{"compound": "Hf9Re4O3", "space_group": "P63/mmc", "system": "neutral N interstitial, 32-atom cell", "method": "r2SCAN", "remark": "doubtful: a label or description may not fit the structure that was computed", "DOS within ~0.4 eV of EF [states/eV per atom]": 0.551}
{"compound": "Ti₂TaAl₉", "space_group": "P1̄", "method": "r2SCAN", "DOS within ~0.4 eV of EF [states/eV per atom]": 0.327}
{"compound": "Nb₆WPd", "space_group": "I4/mmm", "method": "r²SCAN+SOC", "DOS within ~0.4 eV of EF [states/eV per atom]": 0.810}
{"compound": "Pt12AgZn3", "space_group": "P4/mmm", "method": "MS0", "DOS within ~0.4 eV of EF [states/eV per atom]": 0.740}
{"compound": "Sc₆IrSb₂", "space_group": "P31m", "system": "neutral vacant Sb site, 27-atom host supercell", "method": "PBEsol", "DOS within ~0.4 eV of EF [states/eV per atom]": 1.153}
{"compound": "TaB₂ (tantalum diboride)", "space_group": "P3̄m1", "system": "Ba substitutional on Ta, 1 of 18 replaced", "method": "r2SCAN", "DOS within ~0.4 eV of EF [states/eV per atom]": 0.291}
{"compound": "Sc3GaO", "space_group": "Pm-3m", "system": "S substituting for O, 1 in 7", "method": "r²SCAN+D3(BJ)", "DOS within ~0.4 eV of EF [states/eV per atom]": 0.644}
{"compound": "Zr₁₀Ga₃Sb₃", "space_group": "P6̄2m", "method": "LAK", "DOS within ~0.4 eV of EF [states/eV per atom]": 0.533}
{"compound": "NbB₂ (niobium diboride)", "space_group": "P3̄m1", "system": "vanadium substitutional on Nb, 1 of 18 replaced", "method": "HSE06", "DOS within ~0.4 eV of EF [states/eV per atom]": 0.292}
{"compound": "CrB-type yttrium monosilicide", "method": "LDA", "DOS within ~0.4 eV of EF [states/eV per atom]": 0.561}
{"compound": "A15 Nb3Al", "space_group": "Pm-3n", "system": "Ir substituting for Nb, 1 in 24", "method": "r2SCAN", "DOS within ~0.4 eV of EF [states/eV per atom]": 1.059}
{"compound": "Ru₁₁Rh₃", "space_group": "P3m1", "system": "Au substitutional on Ru (site 5 of 11), with 9.09% gold", "method": "HSE06", "DOS within ~0.4 eV of EF [states/eV per atom]": 0.715}
{"compound": "Y6As2SbBi3", "space_group": "P-1", "method": "PBEsol", "DOS within ~0.4 eV of EF [states/eV per atom]": 0.199}
{"compound": "ordered LaP₀.₈Sb₀.₂", "space_group": "C2/m", "system": "neutral vacant La site (next to 6 P), 30-atom host supercell", "method": "BLYP", "DOS within ~0.4 eV of EF [states/eV per atom]": 0.551}
{"compound": "V₂Pt₉Zn", "space_group": "P4/mmm", "system": "neutral vacant Zn site, 48-atom host supercell", "method": "PBEsol", "DOS within ~0.4 eV of EF [states/eV per atom]": 0.893, "spin polarization near the Fermi level [%]": 34.50, "net spin magnetisation per cell [Bohr magnetons]": 4.33, "maximum atom-resolved spin moment [Bohr magnetons]": 0.809}
{"compound": "NiSeS", "system": "N substitutional on S in a sheet, with 12.5% nitrogen", "method": "LDA", "DOS within ~0.4 eV of EF [states/eV per atom]": 0.575}
{"compound": "ordered ZrTaSe₃.₇₅S₀.₂₅", "space_group": "P3m1", "method": "HSE06+D3(BJ)", "DOS within ~0.4 eV of EF [states/eV per atom]": 0.298}
{"compound": "Ba₂Ru₇O₁₈", "space_group": "P1̄", "system": "Au substitutional on Ru (site 4 of 4), 1 of 7 replaced", "method": "EV93", "DOS within ~0.4 eV of EF [states/eV per atom]": 0.627, "spin polarization near the Fermi level [%]": -1.14, "net spin magnetisation per cell [Bohr magnetons]": 0.547, "maximum atom-resolved spin moment [Bohr magnetons]": 1.216}
{"compound": "CaLa₃Se₄", "space_group": "Pm3̄m", "system": "neutral Ca-on-Se antisite (next to 6 La), 32-atom host supercell", "method": "HSE06", "DOS within ~0.4 eV of EF [states/eV per atom]": 0.372}
{"compound": "NbCrMo", "space_group": "Imma", "method": "optB88-vdW", "DOS within ~0.4 eV of EF [states/eV per atom]": 1.178}
{"compound": "LaIr6Sn4", "space_group": "P-6m2", "system": "neutral Ar interstitial, 33-atom cell", "method": "HSE06", "DOS within ~0.4 eV of EF [states/eV per atom]": 0.357}
{"compound": "CsCl-type cobalt monosilicide", "space_group": "Pm3̄m", "method": "r2SCAN", "DOS within ~0.4 eV of EF [states/eV per atom]": 0.501, "spin polarization near the Fermi level [%]": -63.81, "maximum atom-resolved spin moment [Bohr magnetons]": 0.964}
{"compound": "Y₅InGa₂", "space_group": "Fmmm", "method": "HSEsol", "DOS within ~0.4 eV of EF [states/eV per atom]": 0.636}
{"compound": "CaGeN", "space_group": "P4/nmm", "method": "PBEsol", "DOS within ~0.4 eV of EF [states/eV per atom]": 0.169}